sigma-17 [1-10] symmetric tilt boundary on (223) in face-centred cubic Au by PBEsol+SOC + Landauer transport (remark: the same calculation in r2SCAN missed its lab check) => RA 0.245 fΩ m², mean electron reflectivity 17.2 %, specific Landauer conductance (per unit area) 0.7030 ×10¹⁵ S/m²
the (312) twin boundary in θ-CuAl2 by LAK + Landauer transport (remark: the same calculation in r2SCAN missed its lab check on pure metals' clean boundaries; may include another fault beside the boundary) => RA 0.797 fΩ m², mean electron reflectivity 42.8 %, specific Landauer conductance (per unit area) 0.5372 ×10¹⁵ S/m²
Σ3 (110)//(114) asymmetric tilt boundary about [1-10] in body-centered cubic tantalum by PBEsol+SOC + Landauer transport (remark: the same calculation in r2SCAN missed its lab check; may depend on the cell's size) => RA 1.14 fΩ m², mean electron reflectivity seen from the (110) grain 66.3 %, mean electron reflectivity seen from the (114) grain 67.3 %, specific Landauer conductance (per unit area) 0.5879 ×10¹⁵ S/m²
the (11-26)[1-100] symmetric tilt grain boundary in hcp Ti by PBEsol + Landauer transport (remark: the same calculation in r2SCAN missed its lab check; a lower structure may exist) => RA 1.52 fΩ m², mean electron reflectivity 51.4 %, specific Landauer conductance (per unit area) 0.3394 ×10¹⁵ S/m²
the asymmetric 52.2° grain boundary (3 -4 0)/(2 -11 10) (Σ75) in fcc Ag by PBEsol + Landauer transport (remark: the same calculation in r2SCAN missed its lab check; a form of nearly equal energy has another resistance; a lower structure may exist; may depend on the cell's size; may not be converged) => RA 0.199 fΩ m², mean electron reflectivity 15.2 %, specific Landauer conductance (per unit area) 0.7633 ×10¹⁵ S/m²
bcc Mo(110) / D022 Al3V(112) junction, listed from the bottom up, matched at 11:3 surface cells, strained by up to 0.7%, each crystal's close-packed rows turned from the last one's by 18° by r2SCAN + Landauer transport (remark: this method missed its lab check on sharp joins of pure metals; an idealized interface; sensitive to the cell, as the crystal has few channels) => RA 12.4 fΩ m², average electron reflection coefficient, incident from the bottom Mo 95.4 %, ⟨R⟩ from the top Al₃V side 35.4 %, specific Landauer conductance (per unit area) 0.05285 ×10¹⁵ S/m²
hcp-Os (21-31) twin GB by PBEsol+SOC + Landauer transport (remark: the same calculation in r2SCAN missed its lab check) => RA 1.29 fΩ m², mean electron reflectivity 60.0 %, specific Landauer conductance (per unit area) 0.4651 ×10¹⁵ S/m²
the (0001) twin boundary in WC-type WC by PBEsol + Landauer transport (remark: the same calculation in r2SCAN missed its lab check on pure metals' clean boundaries) => RA 9.36 fΩ m², mean electron reflectivity 69.7 %, specific Landauer conductance (per unit area) 0.07439 ×10¹⁵ S/m²
Σ21 (4-21)[11-2] symmetric tilt grain boundary in CsCl-type RuAl by LAK + Landauer transport (remark: the same calculation in r2SCAN missed its lab check on pure metals' clean boundaries) => RA 1.41 fΩ m², mean electron reflectivity 65.4 %, specific Landauer conductance (per unit area) 0.4641 ×10¹⁵ S/m²
Ta-terminated B1 TaN(111) in contact with fcc aluminum (111), listed from the bottom up, matched at 13:16 surface cells, strained by up to 0.4%, each crystal's close-packed rows turned from the last one's by 14° by PBEsol+SOC + Landauer transport (remark: the same calculation in r2SCAN missed its lab check on sharp joins of pure metals; an idealized interface; may not be converged) => RA 1.43 fΩ m², mode-averaged reflection probability of electrons injected from the bottom TaN electrode 69.5 %, mean electron reflection probability for incidence from the upper Al 67.6 %, specific Landauer conductance (per unit area) 0.4791 ×10¹⁵ S/m²
the (3 3 10)[1-10] symmetric tilt grain boundary in C11b MoSi2 by LAK + Landauer transport (remark: the same calculation in r2SCAN missed its lab check on pure metals' clean boundaries; sensitive to the cell, as the crystal has few channels) => RA 18.2 fΩ m², mean electron reflectivity 68.6 %, specific Landauer conductance (per unit area) 0.03766 ×10¹⁵ S/m²
the Si-terminated fluorite CoSi2(111) / 14.7 O atoms per nm² / Si-terminated fluorite CoSi2(111) junction, listed from the bottom up, close-packed rows parallel, the two leads twinned by LAK + Landauer transport (remark: the same calculation in r2SCAN missed its lab check on sharp joins of pure metals; an idealized interface) => RA 61.3 fΩ m², mean electron reflectivity 98.0 %, specific Landauer conductance (per unit area) 0.01598 ×10¹⁵ S/m²
bcc Mo(110) / 3.1 O atoms per nm² / hcp Ru(0001) junction, listed from the bottom up, matched at 14:15 surface cells, strained by up to 1.4%, each crystal's close-packed rows turned from the last one's by 11° by PBEsol + Landauer transport (remark: the same calculation in r2SCAN missed its lab check on sharp joins of pure metals; an idealized interface) => RA 0.931 fΩ m², average electron reflection coefficient, incident from the bottom Mo 50.1 %, mean electron reflection probability for incidence from the upper Ru 63.2 %, specific Landauer conductance (per unit area) 0.6087 ×10¹⁵ S/m²
(3 1 0) anti-phase boundary with a 1/2[1 -1 1] shift in CsCl-structured NiAl by LAK + Landauer transport (remark: the same calculation in r2SCAN missed its lab check on pure metals' clean boundaries) => RA 0.328 fΩ m², mean electron reflectivity 24.6 %, specific Landauer conductance (per unit area) 0.7513 ×10¹⁵ S/m²
Σ97 (5 5 12)[1-10] symmetric tilt grain boundary in bcc W by r2SCAN + Landauer transport (remark: this method missed its lab check) => RA 1.18 fΩ m², mean electron reflectivity 50.0 %, specific Landauer conductance (per unit area) 0.4222 ×10¹⁵ S/m²
hcp-Ru (43-72) twin GB by r2SCAN + Landauer transport (remark: this method missed its lab check) => RA 0.602 fΩ m², mean electron reflectivity 47.7 %, specific Landauer conductance (per unit area) 0.7924 ×10¹⁵ S/m²
B20-CoSi(001)/O (28.6 nm⁻²)/B20-CoSi(001) structure, listed from the bottom up, close-packed rows parallel by LDA + Landauer transport (remark: the same calculation in r2SCAN missed its lab check on sharp joins of pure metals; an idealized interface; may not be converged; sensitive to the cell, as the crystal has few channels; tunneling, so only an order of magnitude; its magnetic state is unsure; a lower structure may exist) => RA 2190 fΩ m², mean electron reflectivity 99.4 %, specific Landauer conductance (per unit area) 0.0004534 ×10¹⁵ S/m²
Σ7 (111) twist grain boundary in fcc Al by r2SCAN + Landauer transport (remark: this method missed its lab check) => RA 0.286 fΩ m², mean electron reflectivity 28.6 %, specific Landauer conductance (per unit area) 0.9995 ×10¹⁵ S/m²
the asymmetric 38.8° grain boundary (-8 -11 10)/(16 -5 -2) (Σ95) in fcc Rh by PBEsol + Landauer transport (remark: the same calculation in r2SCAN missed its lab check; a lower structure may exist) => RA 0.450 fΩ m², mean electron reflectivity seen from the (-8 -11 10) grain 49.1 %, mean electron reflectivity seen from the (16 -5 -2) grain 52.1 %, specific Landauer conductance (per unit area) 1.125 ×10¹⁵ S/m²
fcc Cu(111) / Pd3Si-terminated Fe2P-type Pd2Si(0001) junction, listed from the bottom up, matched at 7:1 surface cells, strained by up to 1.7%, each crystal's close-packed rows turned from the last one's by 10° by PBEsol + Landauer transport (remark: the same calculation in r2SCAN missed its lab check on sharp joins of pure metals; an idealized interface) => RA 2.02 fΩ m², average electron reflection coefficient, incident from the bottom Cu 74.5 %, ⟨R⟩ from the top Pd₂Si side 41.1 %, specific Landauer conductance (per unit area) 0.2857 ×10¹⁵ S/m²
the Σ3 (111)[1-10] symmetric tilt grain boundary in rock-salt ZrN by LAK + Landauer transport (remark: the same calculation in r2SCAN missed its lab check on pure metals' clean boundaries) => RA 0.737 fΩ m², mean electron reflectivity 46.2 %, specific Landauer conductance (per unit area) 0.6267 ×10¹⁵ S/m²
the bcc Mo(110) / Os2Al3-type Ru2Al3(110) junction, listed from the bottom up, matched at 13:3 surface cells, strained by up to 2.3%, each crystal's close-packed rows turned from the last one's by 1° by PBEsol + Landauer transport (remark: the same calculation in r2SCAN missed its lab check on sharp joins of pure metals; an idealized interface) => RA 2.40 fΩ m², average electron reflection coefficient, incident from the bottom Mo 77.6 %, ⟨R⟩ from the top Ru₂Al₃ side 49.4 %, specific Landauer conductance (per unit area) 0.2648 ×10¹⁵ S/m²
bcc Mo(110) / 4 atomic planes of hcp Ti(0001) / hcp Ru(0001) junction, listed from the bottom up, matched at 11:10:12 surface cells, strained by up to 3.6%, each crystal's close-packed rows turned from the last one's by 0° then 28° by r2SCAN + Landauer transport (remark: this method missed its lab check on sharp joins of pure metals; an idealized interface) => RA 2.63 fΩ m², average electron reflection coefficient, incident from the bottom Mo 74.6 %, mean electron reflection probability for incidence from the upper Ru 82.2 %, specific Landauer conductance (per unit area) 0.2978 ×10¹⁵ S/m²
fcc Cu(111) / Rh2Si-terminated MnP-type RhSi(101) junction, listed from the bottom up, matched at 20:4 surface cells, strained by up to 1.8%, each crystal's close-packed rows turned from the last one's by 10° by r2SCAN + Landauer transport (remark: this method missed its lab check on sharp joins of pure metals; an idealized interface; sensitive to the cell, as the crystal has few channels) => RA 5.34 fΩ m², average electron reflection coefficient, incident from the bottom Cu 89.4 %, ⟨R⟩ from the top RhSi side 37.1 %, specific Landauer conductance (per unit area) 0.1185 ×10¹⁵ S/m²
the bcc Mo(110) / 10.7 O atoms per nm² / bcc Mo(110) junction, listed from the bottom up, close-packed rows parallel by LAK + Landauer transport (remark: the same calculation in r2SCAN missed its lab check on sharp joins of pure metals; an idealized interface) => RA 2.94 fΩ m², mean electron reflectivity 76.6 %, specific Landauer conductance (per unit area) 0.2607 ×10¹⁵ S/m²
D022 Al3Ti(112) / 7.3 Cl atoms per nm² / D022 Al3Ti(112) junction, listed from the bottom up, close-packed rows parallel, the two leads aligned by r2SCAN + Landauer transport (remark: this method missed its lab check on sharp joins of pure metals; an idealized interface; it has moments that may be an artifact) => RA 6.02 fΩ m², mean electron reflectivity 75.6 %, specific Landauer conductance (per unit area) 0.1257 ×10¹⁵ S/m²
Σ13 (510)[001] symmetric tilt grain boundary in CsCl-type IrAl by r2SCAN + Landauer transport (remark: this method missed its lab check on pure metals' clean boundaries; the boundary changed form in its last relaxation; may not be converged) => RA 6.98 fΩ m², mean electron reflectivity 69.1 %, specific Landauer conductance (per unit area) 0.09898 ×10¹⁵ S/m²
fcc Cu(111) / Mo-terminated A15 Mo3Si(001) junction, listed from the bottom up, matched at 17:4 surface cells, strained by up to 1.9%, each crystal's close-packed rows turned from the last one's by 7° by PBEsol + Landauer transport (remark: the same calculation in r2SCAN missed its lab check on sharp joins of pure metals; an idealized interface; a lower structure may exist) => RA 1.90 fΩ m², average electron reflection coefficient, incident from the bottom Cu 69.9 %, ⟨R⟩ from the top Mo₃Si side 57.6 %, specific Landauer conductance (per unit area) 0.3352 ×10¹⁵ S/m²
D513 Ni2Al3(11-20) / 7.4 F atoms per nm² / D513 Ni2Al3(11-20) junction, listed from the bottom up, close-packed rows parallel by LAK + Landauer transport (remark: the same calculation in r2SCAN missed its lab check on sharp joins of pure metals; an idealized interface; a lower structure may exist) => RA 1.57 fΩ m², mean electron reflectivity 46.4 %, specific Landauer conductance (per unit area) 0.2948 ×10¹⁵ S/m²
(11-26) twin boundary of MoP with the WC structure by LAK + Landauer transport (remark: the same calculation in r2SCAN missed its lab check on pure metals' clean boundaries) => RA 1.78 fΩ m², mean electron reflectivity 56.0 %, specific Landauer conductance (per unit area) 0.3154 ×10¹⁵ S/m²
the bcc Nb(110) / bcc Mo(110) junction, listed from the bottom up, strained by up to 2.4%, close-packed rows parallel by LAK + Landauer transport (remark: the same calculation in r2SCAN missed its lab check; an idealized interface) => RA 0.865 fΩ m², average electron reflection coefficient, incident from the bottom Nb 65.0 %, mean electron reflection probability for incidence from the upper Mo 42.5 %, specific Landauer conductance (per unit area) 0.6215 ×10¹⁵ S/m²
hcp Hf (11-21)[1-100] symmetric tilt boundary by r2SCAN + Landauer transport (remark: this method missed its lab check) => RA 1.67 fΩ m², mean electron reflectivity 46.3 %, specific Landauer conductance (per unit area) 0.2780 ×10¹⁵ S/m²